Computed values

At the r2SCAN+rVV10 level, Mo1 Se1 (space group Pmm2, No. 25) shows a crystallographic density D$_{x}$ of 7.39 g/cm3, an E$_{compound}$ − E$_{competing}$ phases of 66 meV per atom, a cohesive energy (E$_{coh}$) of 4.85 eV atom⁻¹ and a D(E$_{F}$) of 0.16 per eV per atom.

According to r²SCAN, B2 Ir5 Sc2 Ti1 (space group P4/mbm, No. 127) has a crystallographic density D$_{x}$ of 13.67 g/cm3, an E$_{compound}$ − E$_{competing}$ phases of -30 meV per atom, a cohesive energy (E$_{coh}$) of 7.05 eV atom⁻¹ and a D(E$_{F}$) of 0.24 per eV per atom.

According to r2SCAN+U, Fe3 O6 Rh1 (space group Ia$\bar{3}$, No. 206) has a crystallographic density D$_{x}$ of 5.78 g/cm3 and an E$_{compound}$ − E$_{competing}$ phases of 18 meV per atom.

According to r2SCAN+U+rVV10, Fe1 La1 O5 Sn1 (space group C2/m, No. 12) has a crystallographic density D$_{x}$ of 6.25 g/cm3 and an E$_{compound}$ − E$_{competing}$ phases of 54 meV per atom.